First-principles data

compound, space group, case, method, remark, result
BN(CH3)2* dissociation to N(CH3)2* + B* at the (110) surface of tungsten, -, -, optB88-vdW//rev-vdW-DF2, not checked against measurements, ΔE of reaction with adsorbates at infinite separation 0.47 eV
near-interface oxygen vacancy in a-Al2O3/a-In3GaZn2O8, -, "1.3 Å into the amorphous Al2O3 from interface 1, total charge +1, reaction: H in the O vacancy → the vacancy + H on a nearby anion", HSE06, one path at one site in one model; an end point may not be fully relaxed; not checked against measurements, reverse barrier 1.13 eV
V8N, P42/mnm, -, rev-vdW-DF2, not checked against measurements, enthalpy of formation at 298 K from solid V and N2 gas at 1 bar (harmonic approximation) -0.362 eV atom⁻¹
low-density a-InGaZnO4 (ρ = 4.75 g/cm³), -, "O atom (bonded to 2 In and 1 Ga at 1.81 to 2.37 Å), defect-free quenched configuration #2", r2SCAN, such values missed their lab check; a learned potential made the glass, ¹⁷O quadrupolar coupling constant C_Q -4.24 MHz; EFG asymmetry parameter η 0.86
ScAl7N8, Cm, "interstitial Na, an ordered alloy", r2SCAN with HSE06 band edges + a polaron self-interaction correction, a lower state may be missing, zero-phonon line for hole capture in charge state 0 4.69 eV; structural relaxation energy after a defect of charge 0 captures a hole 0.53 eV; avg. phonon energy (h⁺ capture at q = 0) 87 meV; lower limit on the Huang–Rhys factor for hole capture by a center of charge 0 6.2; crossing-point barrier for nonradiative multiphonon hole capture by the center in charge state 0 8.10 eV; PL band width W(300 K) for hole capture by the 0 state 0.52 eV
an isolated pair of neutral Tc and Sn atoms, -, "lowest electronic state found, relative to the separate atoms", scalar-relativistic r2SCAN, not checked against measurements, interaction energy at a separation of 0.35 Å 8438.1 eV; interaction energy at a separation of 0.4 Å 5789.8 eV; interaction energy at a separation of 0.45 Å 4152.1 eV; interaction energy at a separation of 0.5 Å 3080.4 eV; interaction energy at a separation of 0.6 Å 1766.8 eV; interaction energy at a separation of 0.7 Å 1018.9 eV
Ir, "Fm-3m, no. 225", "unsupported 0.77-nm-thick nanosheet with (100) faces, made, slab of 4 atomic layers, ordered N adlayer (6.7 atoms/nm²) on the top surface", r2SCAN, -, electronic density of states D(EF) per atom of the conducting material 0.959 states/(eV atom)
the gas-phase reaction GeHF3 → GeHF2 + F, -, -, PBE0-D3(BJ), -, "BDE at 298 K 516.7 kJ/mol; reaction entropy ΔSr (298 K, 1 bar) 151 J/(mol K)"